r2SCAN+rVV10 predicts that PdCu4 (space group P42/m) (+2.4% biaxial strain in the (001) plane) has a density of states within about 0.4 eV of the Fermi level of 0.291 states/eV per atom.

GAM gives Cu2CaGeTe4 (space group Ama2) a density of states within about 0.4 eV of the Fermi level of 0.503 states/eV per atom.